First-principles data

rev-vdW-DF2 gives the (010) surface of FeNiB2 (space group P21/m) (10.6 Å film) (remark: doubtful: it includes the strain energy of another functional's geometry) a surface energy σ of 3.28 J m-2. PBE predicts that the (111) surface of Pd (space group Fm-3m) (8.9 Å film) has an electronic DOS in a window of about ±0.2 eV centered on the Fermi energy of 2.369 states/eV per atom. PBEsol predicts that a two-dimensional crystal of ClF₃Y₄ has a workfunction of 3.48 eV. r²SCAN+D3(BJ) predicts that Ti incorporated on the Ta sublattice (8-fold site) in SeTa₂ (space group P4/nmm, tetragonal) (1 of 16 replaced) has an electronic DOS in a window of about ±0.4 eV centered on the Fermi energy of 0.476 states/eV per atom. LAK predicts that Ti incorporated on the W sublattice in Mn₂SnW (space group Fm3̄m, cubic) (Ti doping level: 25%) (remark: doubtful: the cells may be in different spin or electronic states, so their differences needn't come from the stated change) has an electronic DOS in a window of about ±0.4 eV centered on the Fermi energy of 0.318 states/eV per atom. PBE predicts that a neutral F vacancy defect in lithium hexafluorophosphate (LiPF₆) (space group R3̄, rhombohedral) (+3% biaxial strain in the (0001) plane of the ordered structure, 32-atom supercell, referenced to the pure elements) has a formation energy of 4.88 eV. LDA predicts that the (010) surface plane of ordered Hf₀.₅Zr₀.₅Si (space group Pmc2₁, orthorhombic) (thickness t = 10.5 Å) (remark: doubtful: it includes the strain energy of another functional's geometry) has a surface energy σ of 2.64 J m-2. PBE predicts that the (010) surface plane of ordered ZnS₀.₇₅Se₀.₂₅ (space group Cm, monoclinic) (thickness t = 3.9 Å) has a surface energy σ of 0.29 J m-2. r2SCAN gives AuBi₂NiSn₆ (space group C2, monoclinic) an electronic DOS in a window of about ±0.4 eV centered on the Fermi energy of 0.443 states/eV per atom. PBEsol gives D019 AlZr₃ an electronic DOS in a window of about ±0.2 eV centered on the Fermi energy of 0.810 states/eV per atom. LDA predicts that AlAsIn₂Sb₂ (space group Cm, monoclinic) has an a-axis length of 7.563 angstrom, a cell parameter along the b axis of 13.17 angstrom and a c lattice constant of 4.366 angstrom. PBEsol gives the (112̄0) surface plane of B₂NP (space group R3m, rhombohedral) (thickness t = 5.8 Å) an ionization potential (IP) of 5.37 eV. PBEsol predicts that Pd substituting for Ir in Nb3Ir (space group Pm-3n) (1 in 8) has an a-axis length of 5.116 angstrom, a mean distance between the dopant and its 12 nearest neighbours of 2.882 angstrom and a volumetric strain based on volume per atom of 0.154 %. PBEsol predicts that the (010) surface plane of RbTeTl (space group Pnma, orthorhombic) (thickness t = 5.1 Å) has a CBM depth below vacuum of 1.36 eV. PBEsol predicts that the (010) surface plane of HfN₃TiZr (space group Imm2, orthorhombic) (thickness t = 4.4 Å) has an electronic DOS in a window of about ±0.2 eV centered on the Fermi energy of 0.472 states/eV per atom. PBE gives ordered Al₂As₀.₅P₀.₅Bi (space group Pm, monoclinic) a ρ_calc of 4.811 g/cm^3, a nearest-neighbor distance averaged over all atoms of 2.516 angstrom, an average distance between As and its 4 nearest neighbours of 2.553 angstrom and an average distance between P and its 4 nearest neighbours of 2.488 angstrom. PW91 predicts that the (112̄0) surface plane of C₂GaV (space group P6₃mc, hexagonal) (thickness t = 8.3 Å) has an ionization potential (IP) of 4.52 eV. PBE predicts that the (001) surface of In (space group I4/mmm) (18.3 Å film) has a surface energy σ of 0.40 J m-2. Experimentally, In (I4/mmm) has a mean surface energy of 0.6 J/m². revPBE gives a neutral S-on-Al antisite in aluminum sulfide (Al₂S₃) (space group R3̄c, rhombohedral) (30-atom supercell) a total magnetic moment per cell of 1 μB and a max. atomic spin moment m_s of 0.350 μB. PBEsol gives Mo incorporated on the vanadium sublattice in AlAuO₇V₂ (space group C2, monoclinic) (1 of 6 replaced) an a-axis length of 7.072 angstrom, a cell parameter along the b axis of 7.913 angstrom, a c lattice constant of 4.978 angstrom, a mean distance between the dopant and its 4 nearest neighbours of 1.805 angstrom and a volumetric strain based on volume per atom of 1.117 %. vdW-DF-cx predicts that Pt incorporated on the Co sublattice in fluorite-type cobalt disilicide (1 of 8 replaced) (remark: doubtful: it includes the strain energy of another functional's geometry) has a substitution energy of 0.28 eV. r2SCAN predicts that nickel oxide (NiO) (space group R3̄m, rhombohedral) has a max. atomic spin moment m_s of 1.543 μB. In the lab, it shows an ordered moment of 2 μB (rhombohedral, for Ni, neutron diffraction). PBEsol gives the (010) surface plane of ordered NiGe₀.₅Si₀.₅ (space group P2₁/m, monoclinic) (thickness t = 6.8 Å) a workfunction of 4.71 eV. PBE gives Ge substituting for Al in CuAu-ordered InAlAs2 (space group P-4m2) (under +3% of biaxial strain in the (001) plane, 1 in 8) a substitution energy of 1.46 eV. LDA predicts that a sheet of 3R-MoS2 (space group R3m) (3 layers) (remark: doubtful) has a CBM depth below vacuum of 4.48 eV. Experiment gives MoS2 (P63/mmc) an electron affinity of 4 eV. PBEsol gives Cd incorporated on the Li sublattice in lithium chloride (LiCl) (space group R3̄m, rhombohedral) (+1% (111) epitaxial strain, dopant fraction 1/16) an a-axis length of 3.614 angstrom, a c lattice constant of 9.009 angstrom, a mean distance between the dopant and its 6 nearest neighbours of 2.766 angstrom and a volumetric strain based on volume per atom of 2.810 %. PW91 gives the (10-10) surface of PdSe (space group P63/mmc) (6.6 Å film) an electronic DOS in a window of about ±0.2 eV centered on the Fermi energy of 0.481 states/eV per atom. PBEsol predicts that GaSeTeTl (space group Ima2, orthorhombic) has an enthalpy of formation of -0.42 eV per atom. r²SCAN+D3(BJ) gives HfMoS₄Se₄W₂ (space group Pm, monoclinic) a ΔE_mix vs. Pm WMoS₂Se₂ and Pm WHfS₂Se₂ of -2.247 meV per atom. r2SCAN predicts that CoMnNiW (space group Fmmm, orthorhombic) (remark: doubtful: it includes the strain energy of another functional's geometry) has an enthalpy of formation of 0.22 eV per atom. rev-vdW-DF2 gives a neutral Se interstitial in Ir₃Se₄Te₄ (space group P1̄, triclinic) (33-atom cell, chemical potentials of the pure elements) (remark: doubtful: it includes the strain energy of another functional's geometry) a formation energy of 3.84 eV. PET-MAD-S 1.6 (machine-learned potential) gives a sheet of HfPtSe2Te2 (space group Pm) (1 layer) (remark: doubtful: it includes the strain energy of another functional's geometry) an enthalpy of formation of -0.74 eV per atom.